First-principles data

compound  symmetry  system  method  remark  result
iridium oxide (IrO2)  P42/mnm, #136  vacancy-mediated migration of Sn, substituting for Ir, as a complex with a vacant Ir site  PBEsol on r2SCAN geometries  not checked against measurements; a structure wasn't relaxed in its final electronic state; activation energies built on it missed their lab check  migration barrier (in all three dimensions) 4.71 eV; top of the highest hop in which the guest moves (above the lowest guest-vacancy pair) 3.10 eV
diffusion of the pair of substitutional P and a vacancy on Cu sites along the (112)[1-10] symmetric tilt grain boundary in θ-CuAl2  -  -  r2SCAN meta-GGA  not checked against measurements; the defect's lowest form includes an antisite, and might come apart; a path might leave an antisite behind; a lower path may exist  migration barrier (along [1-10]) 1.72 eV; migration barrier (along [11-1]) 1.72 eV; migration barrier in the easiest direction minus the bulk's 0.56 eV; migration barrier in the easiest direction minus the bulk's, plus the segregation energy -0.05 eV
tungsten disilicide (WSi2)  I4/mmm, #139  Va_Si center  r2SCAN meta-GGA  this method missed its lab check on diffusion in compounds  migration barrier (in the basal plane) 0.67 eV; migration barrier (along c) 1.29 eV
ZrN  Fm-3m  Cr migration by the interstitial mechanism  RPBE on r2SCAN geometries  not checked against measurements  migration barrier (in all three dimensions) 0.58 eV; solution energy at the highest saddle (against bulk Cr) 7.82 eV
Al3Ru2  I4/mmm, #139  vacancy-mediated migration of Mo, substituting for Al, as a complex with a vacant Al site  optB86b-vdW on r2SCAN geometries  not checked against measurements; activation energies built on it missed their lab check  migration barrier (within the (001) plane) 1.00 eV; upper bound on the migration barrier (in all three dimensions) 3.65 eV; top of the highest hop in which the guest moves (above the lowest guest-vacancy pair) 1.00 eV
zirconium (Zr)  P63/mmc, #194  vacancy-mediated migration of Pd, substituting for Zr, as a complex with a vacant Zr site  RPBE on r2SCAN geometries  not checked against measurements  migration barrier (within the (001) plane) 0.72 eV; upper bound on the migration barrier (in all three dimensions) 0.74 eV; top of the highest hop in which the guest moves (above the lowest guest-vacancy pair) 0.72 eV; solute-vacancy binding energy (positive if they attract) 0.10 eV
Mo vacancy at the Si-terminated C11b MoSi2(112) surface  -  terminating atoms displaced, lowest energy found at the periodicity of the truncated bulk  DFT (PBEsol)  the same calculation in r2SCAN missed its lab check on pure metals' adatoms; its lowest form is Si vacancy plus Mo vacancy plus Si adatom; a lower path may exist; a lower form of the defect may exist; may depend on the cell's size; may not be converged with the cell's size; this form of the face wouldn't be stable in equilibrium  migration barrier (along [11-1]) 4.41 eV; activation energy of diffusion, formation plus migration (along [11-1], stoichiometric crystal at 300 °C) 5.98 eV; migration barrier counted from the lowest metastable state on its path (along [11-1]) 4.05 eV
diffusion of the pair of substitutional Mo and a vacancy on Ti sites along the (011) twin boundary in C54 TiSi2  -  conventional cell with a the shortest and c the longest edge  DFT (PBEsol)  not checked against measurements  migration barrier (along [01-1]) 4.44 eV
niobium (Nb)  Im-3m, #229  vacancy-mediated migration of Rh, substituting for Nb, as a complex with a vacant Nb site  PBEsol on r2SCAN geometries  not checked against measurements  migration barrier (in all three dimensions) 1.62 eV; top of the highest hop in which the guest moves (above the lowest guest-vacancy pair) 1.62 eV; solute-vacancy binding energy (positive if they attract) 0.23 eV
NbN  P-6m2  Ta migration by the interstitial mechanism  optB86b-vdW on r2SCAN geometries  not checked against measurements; the whole cell distorts, so it may depend on the cell's size; a lower path may be missing  migration barrier (along [001]) 2.65 eV; migration barrier (in all three dimensions) 2.69 eV; solution energy at the highest saddle (against bulk Ta) 13.89 eV
Ni2Si  Pnma  Ag migration by the vacancy mechanism, on Ni's site, paired with a vacancy of Ni, axes b < a < c  PBEsol on r2SCAN geometries  not checked against measurements; activation energies built on it missed their lab check  migration barrier (along [010]) 1.31 eV; upper bound on the migration barrier (within the (001) plane) 1.46 eV; upper bound on the migration barrier (in all three dimensions) 1.60 eV; top of the highest hop in which the guest moves (above the lowest guest-vacancy pair) 1.29 eV
nickel (Ni)  -  vacancy-mediated Ge diffusion on the Ni sublattice, path: the lowest for long-range travel  RPBE  -  migration barrier 1.07 eV
diffusion of the pair of substitutional W and a vacancy on Ni sites in bulk CsCl-type NiAl  -  -  r2SCAN meta-GGA  not checked against measurements  migration barrier 2.73 eV
hafnium diboride (HfB2)  P6/mmm, #191  Fe_i migration  PBEsol on r2SCAN geometries  not checked against measurements; a moment differs between the k-meshes; a structure wasn't relaxed in its final electronic state  migration barrier (within the (001) plane) 1.32 eV; migration barrier (in all three dimensions) 1.98 eV; energy of the true interstitial above the lowest form, where it takes a host atom's site 0.93 eV; migration barrier as a true interstitial, never resting on a host atom's site 0.39 eV
rhodium aluminide (RhAl)  Pm-3m, #221  vacancy-mediated migration of Sc, substituting for Rh, as a complex with a vacant Rh site  RPBE on r2SCAN geometries  not checked against measurements; an upper bound; activation energies built on it missed their lab check  migration barrier (in all three dimensions) 3.41 eV; top of the highest hop in which the guest moves (above the lowest guest-vacancy pair) 1.68 eV
niobium diboride (NbB2)  P6/mmm, #191  Ga_i migration  optB86b-vdW on r2SCAN geometries  not checked against measurements  migration barrier (in all three dimensions) 3.71 eV; solution energy at the highest saddle (against bulk Ga) 11.87 eV; energy of the true interstitial above the lowest form, where it takes a host atom's site 3.45 eV; migration barrier as a true interstitial, never resting on a host atom's site 0.26 eV
vanadium nitride (VN)  P-6m2, #187  vacancy-mediated migration of Be, substituting for V, as a complex with a vacant V site  RPBE on r2SCAN geometries  not checked against measurements; a structure wasn't relaxed in its final electronic state; activation energies built on it missed their lab check  migration barrier (within the (001) plane) 2.50 eV; upper bound on the migration barrier (in all three dimensions) 2.89 eV; top of the highest hop in which the guest moves (above the lowest guest-vacancy pair) 2.29 eV
migration of O interstitials along the (110) twin boundary in NiSi with the MnP structure  -  -  DFT (PBEsol)  not checked against measurements; some host atoms leave their sites in the lowest form  migration barrier (along [001]) 1.15 eV; migration barrier (along [1-10]) 1.15 eV; migration barrier in the easiest direction minus the bulk's 0.60 eV; migration barrier in the easiest direction minus the bulk's, plus the segregation energy -0.09 eV
tantalum nitride (TaN)  P-62m, #189  vacancy-mediated migration of Ca, substituting for Ta, as a complex with a vacant Ta site  PBEsol on r2SCAN geometries  not checked against measurements; activation energies built on it missed their lab check  migration barrier (within the (001) plane) 3.86 eV; upper bound on the migration barrier (in all three dimensions) 4.21 eV; top of the highest hop in which the guest moves (above the lowest guest-vacancy pair) 1.60 eV
titanium monosilicide (TiSi)  Pnma, #62  vacancy-mediated migration of Cu, Si-site substitution plus Si vacancy, b < c < a cell convention  optB86b-vdW on r2SCAN geometries  not checked against measurements; an upper bound; activation energies built on it missed their lab check  migration barrier (along [010]) 2.77 eV; upper bound on the migration barrier (in all three dimensions) 2.81 eV
alpha-quartz GeO2  P3121  In migration by the interstitial mechanism, path: the lowest for long-range travel along one line, charge +3  DFT (PBEsol)  an unconfirmed saddle; not checked against measurements  migration barrier 0.43 eV
titanium silicon carbide (Ti3SiC2)  P63/mmc, #194  vacancy-mediated migration of Cd, substituting for Si, as a complex with a vacant Si site  optB86b-vdW on r2SCAN geometries  not checked against measurements; activation energies built on it missed their lab check  migration barrier (within the (001) plane) 0.77 eV; top of the highest hop in which the guest moves (above the lowest guest-vacancy pair) 0.77 eV
purple plague (AuAl2)  Fm-3m, #225  vacancy-mediated migration of Hf, substituting for Al, as a complex with a vacant Al site  r2SCAN meta-GGA  not checked against measurements; activation energies built on it missed their lab check  migration barrier (in all three dimensions) 1.09 eV; top of the highest hop in which the guest moves (above the lowest guest-vacancy pair) 0.82 eV
diffusion of the interstitial Cu along the Σ13 (320)[001] symmetric tilt grain boundary in rock-salt TiN  -  -  RPBE  not checked against measurements  migration barrier (along [001]) 2.07 eV